{"compound": "Ge2SeTe", "space_group": "Pmn21", "method": "GW (G0W0 from HSE06)", "theoretical smallest direct gap [eV]": 1.049}